First-principles data

Ti8Fe6CoIr (I4/mmm) was studied in GGA-PBEsol, where its ΔHf equals -0.52 eV atom⁻¹.